DFT-LDA predicts that WSSe in No. 160 (remark: doubtful: it includes the strain energy of another functional's geometry) has an energy of formation of -0.8 eV per atom.

optB88-vdW gives CsLiO in P63/mmc a volume of 18 Å³ per atom.

PBE+D3(BJ) gives ordered In0.5Ga0.5Te in No. 187 an elastic constant C44 of 9.91 GPa.

GFN1-xTB (tight binding) predicts that 2H-aluminum phosphide (external pressure of 1 GPa) has a volume of 21 Å³ per atom.